Calculations on the point defect Al_{i} in Mo4Lu2O15 [P21/c] with the study of a defect (r²SCAN, against HSE06's band edges) yield a ΔE_f of the defect at midgap under optimal growth conditions for its formation of 1.53 eV and a formation energy of the interstitial with the Fermi level at midgap, referenced to the pure element of -4.56 eV. Calculations on Ga on Ge's site in GeSCl2 [Pnna] with the study of a defect (r²SCAN+rVV10, against HSE06's band edges) yield a ΔE_f of the defect at midgap under optimal growth conditions for its formation of 0.59 eV. Calculations on the point defect Li_{i} in ordered Ga1.75Al0.25O3 [P-1] with the study of a defect (r²SCAN, against HSE06's band edges) yield a ΔE_f of the defect at midgap under optimal growth conditions for its formation of 0.77 eV and a formation energy of the interstitial with the Fermi level at midgap, referenced to the pure element of -1.57 eV. With the study of a defect (r²SCAN+rVV10, against HSE06's band edges), we obtain for the point defect Zr_{Ag} in HgAg2SiTe4 [I-42m] a ΔE_f of the defect at midgap under optimal growth conditions for its formation of 2.66 eV. Calculations on the point defect Co_{Cu} in stannite-type CZGeS with the study of a defect (r²SCAN, against HSE06's band edges) yield a ΔE_f of the defect at midgap under optimal growth conditions for its formation of 0.62 eV. Calculations on B on C's site in C5H4O2N4 [P-1] with the study of a defect (r²SCAN+rVV10, against HSE06's band edges) yield a ΔE_f of the defect at midgap under optimal growth conditions for its formation of 2.60 eV. Calculations on the point defect Ca_{Sc} in Bi3ScBa3 [Cmce] with the study of a defect (r²SCAN+rVV10, against HSE06's band edges, with one trapped carrier's self-interaction removed) yield a ΔE_f of the defect at midgap under optimal growth conditions for its formation of 0.68 eV. Calculations on the point defect F_{i} in Ca2SrO3 [P-3m1] with the study of a defect (r²SCAN, against HSE06's band edges) yield a ΔE_f of the defect at midgap under optimal growth conditions for its formation of 2.07 eV and a formation energy of the interstitial with the Fermi level at midgap, referenced to the pure element of -1.87 eV.